First-principles data

Formula; Space group; Case; Theory; Remark; Result
W-Mo compound W6Mo; C2/m, monoclinic; (1 0 0) facet, film 9.0 angstroms in thickness; r2SCAN; -; surface energy 3.70 J/m^2
B2 YAl (1 1 0) surface; -; film 10.1 angstroms in thickness; HSE06; doubtful: it includes the strain energy of another functional's geometry; surface energy 1.15 J/m^2
Ca-Zn-Pb compound Ca5ZnPb3; P63/mcm, hexagonal; -; PET-OMAD-S (machine-learned potential); -; formation energy from the elements -0.52 eV/atom
Al2NP; Cm; Ge substituting for P (site 1 of 2), 1 in 8; r2SCAN; -; "unit-cell edge length a 11.49 Å; unit cell dimension b 3.403 Å; unit cell dimension c 6.140 Å; average of the 4 shortest interatomic distances from the doping site 2.398 Å; volume change per atom 0.375 %"